Simulation summary

## aqueous-phase rupture of the Si–O linkage by the HF₂⁻ ion in titanium silicate modeled as the cluster Si(OH)₃-OTi(OH)₃, explicit solvation by 3 further H2O, 1 mol dm⁻³ etchant, by an associative mechanism
r2SCAN-D4/SMD//B3LYP-D4 results
remark: this method missed its lab check; the change with temperature is unreliable; the metal has fewer neighbors than in many solids, so may react far more easily than its film; the metal may hold too few waters; forms with a further bridge, which can be much lower, were left out
log10 k (Eyring, per bond, k in s⁻¹, 80 °C, 1 M etchant): 6.9